YSF(10-10) (P6$_{3}$/mmc)/SiGe(110) (F-43m) interface / r2SCAN+rVV10 with HSE06 band edges / valence offset (film less substrate): -2.23 eV / conduction offset (film less substrate): 0.291 eV
LaOCl(001) (P4/nmm)/LaOS(111) (Cmce) interface, coincidence cell 2 / r2SCAN+rVV10 with HSE06 band edges / valence offset (film less substrate): -4.10 eV / conduction offset (film less substrate): -1.01 eV
Sc$_{2}$Ti$_{2}$V$_{3}$W$_{5}$B$_{8}$C$_{4}$ in Amm2, No. 38 / DFT-PBEsol / shear modulus: 187 GPa / Young's modulus: 461 GPa
Zr$_{2}$CuAl$_{8}$ in P4/mmm, No. 123 / DFT-PBEsol / density: 4.20 g/cm³ / energy above competing phases: 59 meV/atom / states at Fermi level: 0.41 per eV per atom
PtO$_{2}$/TeO$_{2}$ van der Waals heterostructure / r2SCAN+rVV10 with HSE06 band edges / electron barrier from the lower sheet into the upper: -1.76 eV
CoAsS(120) (Pca2$_{1}$)/Li$_{2}$O(111) (Fm-3m) interface / r2SCAN+rVV10 with HSE06 band edges / valence offset (film less substrate): 0.890 eV / conduction offset (film less substrate): -3.99 eV
NdCd(100) (Pm-3m)/BaO(100) (Fm-3m) junction, coincidence cell 2 / r2SCAN+rVV10 (remark: this method failed a lab check: work of separation) / work of separation: 0.900 J/m²
ZnSe(110) (F-43m)/K$_{2}$Te(110) (Fm-3m) interface / r2SCAN+rVV10 with HSE06 band edges / valence offset (film less substrate): 0.536 eV / conduction offset (film less substrate): 0.0964 eV
CdO(100) (Fm-3m)/Bi$_{2}$SiO$_{5}$(100) (Cmc2$_{1}$) junction / r2SCAN+rVV10 / work of separation: 1.36 J/m² / shortest distance across: 2.15 Å / interface dipole: -0.333 eV
Ca$_{5}$Ge$_{3}$/Ge(100) interface / DFT-r2SCAN / interface energy: 0.130 J/m²
film of HfTe$_{3}$(001) (P2$_{1}$/m) on SnF$_{4}$(001) (I4/mmm) / r2SCAN+rVV10 with HSE06 band edges (remark: this method failed a lab check: a barrier's change between two metals on one substrate) / electron barrier: 0.0310 eV / hole barrier: 5.51 eV
MoTeSe/WSeS van der Waals heterostructure / r2SCAN+rVV10 with HSE06 band edges (remark: this method failed a lab check: barrier for holes) / hole barrier from the lower sheet into the upper: -0.122 eV